Calculated properties

Be1 Se4 Zn3 (P-43m), substitutional nickel impurity at the zinc site (NiZn), at the chemical potential limit most favorable to the defect by r2SCAN with HSE06 band edges → formation energy with Fermi level in mid gap 0.44 eV
S3 Si1 Tl2 (P-1), hydrogen interstitial (H(i)), at the chemical potential limit most favorable to the defect by r2SCAN+rVV10 with HSE06 band edges → formation energy with Fermi level in mid gap 1.37 eV